Calculated properties

| Crystal | Symmetry | Method | Remark | ΔEf [eV per atom] |
|---|---|---|---|---|
| orthorhombic Mn3FePd2Ni6 | #25 | hybrid DFT (HSE06) | doubtful: it includes the strain energy of another functional's geometry | -0.25 |